gaseous WCl5(NHtBu)⁺, doublet, cation of: (tert-butylamido)pentachlorotungsten / ωB97X-D3(BJ) (remark: the ion is at best metastable) / zero-point energy 3.975 eV
gaseous Sc(tBu)Cl2⁻, doublet, anion of: (tert-butyl)dichloroscandium / ωB97X-D3(BJ) / zero-point energy 3.283 eV